bare Ru(0001) as against amorphous Ta2O5 with 4.7 × 10¹⁴ OH/cm², initial uptake of (benzene)(1,3-cyclohexadiene)ruthenium with no inhibitor, precursor at 10 Pa
functional: transition-state theory on optB88-vdW//r2SCAN+rVV10 (no better than guessing on published processes)
remark: r2SCAN+rVV10 missed its lab check on sticking probabilities; first steps on ideal surfaces, not a film's selectivity; one patch of a glass that a learned potential made; the limits are for a further step that takes 1 s or no time; the slab has a lower form; this approach missed its lab check on selectivity; uptake on Ru(0001) may be too high; uptake on Ta2O5 may be too low
lower estimate of log10 of the relative uptake rate, Ru(0001) vs. Ta2O5, at T = 150 °C: 0.0
lower estimate of log10 of the relative uptake rate, Ru(0001) vs. Ta2O5, at T = 250 °C: 0.0
lower estimate of log10 of the relative uptake rate, Ru(0001) vs. Ta2O5, at T = 350 °C: 0.1
upper end of the range of log10(rate on Ru(0001) / rate on Ta2O5) for uptake at 150 °C: 9.0
upper end of the range of log10(rate on Ru(0001) / rate on Ta2O5) for uptake at 250 °C: 10.9
upper end of the range of log10(rate on Ru(0001) / rate on Ta2O5) for uptake at 350 °C: 12.2